Calculated properties

Crystal; Space group; System; Theory; Remark; Surface formation energy [J m⁻²]
W₂Ta (001) surface; No. 69; thickness t = 6.8 Å; MACE-MPA-0 (machine-learned potential); -; 3.3
MoHfN₂ (112̄0) surface; No. 187; thickness t = 5.9 Å; revPBE; doubtful: it includes the strain energy of another functional's geometry; 2.1
CdSnMoO6; P312; (11-20) surface, 5.3 Å film; PET-OMat-S (machine-learned potential); -; 0.7
NbTaN₂ (110) surface; No. 36; thickness t = 12.3 Å; vdW-DF-cx; doubtful: it includes the strain energy of another functional's geometry; 3.4
calcium metavanadate (110) surface; No. 12; thickness t = 10.4 Å; PET-MAD-S 1.6 (machine-learned potential); -; 0.5
TiNi martensite (010) surface; -; thickness t = 7.9 Å; CHGNet 0.3.0 (machine-learned potential); -; 1.3
Cs2SnI6; Fm-3m; (111) surface, 20.9 Å film; DFT-PBE; -; 0.0
rock-salt rubidium bromide (110) surface; -; thickness t = 9.7 Å; PBE+D3; doubtful: it includes the strain energy of another functional's geometry; 0.4